We ran ωB97X-D3(BJ) on MoCl4 + CH3CH2OH → Mo(CH3CH2O)Cl3 + HCl (gas-phase protonolysis) and found that its Mo-O distance (new bond in the first product) is 1.83 Å, its Mo-O Mayer bond order (new bond in the first product) is 1.06, its Hirshfeld charge on the Mo in the first product is 0.66 e, its H-Cl distance (new bond in the second product) is 1.28 Å and its H-Cl Mayer bond order (new bond in the second product) is 0.99.